Simulation summary

## Li₂PdIn in F4̄3m, (110) top surface, current in that plane and perpendicular to [1-10], single crystal with fully diffuse surfaces
r²SCAN + a Boltzmann size-effect model results
remark: not checked against measurements; its bulk resistivity comes from a calculation that missed its lab check
square-wire resistivity at 295 K and 5 nm linewidth: 27.6 μΩ·cm
square-wire resistivity at 295 K and 10 nm linewidth: 17.8 μΩ·cm
square-wire resistivity at 295 K and 20 nm linewidth: 12.8 μΩ·cm

## L10 TiGa in P4/mmm, averaged over orientations, single crystal with fully diffuse surfaces
r²SCAN + a Boltzmann size-effect model results
remark: not checked against measurements; its bulk resistivity comes from a calculation that missed its lab check
square-wire resistivity at 295 K and 5 nm linewidth: 37.8 μΩ·cm
square-wire resistivity at 295 K and 10 nm linewidth: 26.8 μΩ·cm
square-wire resistivity at 295 K and 20 nm linewidth: 21.3 μΩ·cm
square-wire resistivity at 295 K and 50 nm linewidth: 18.1 μΩ·cm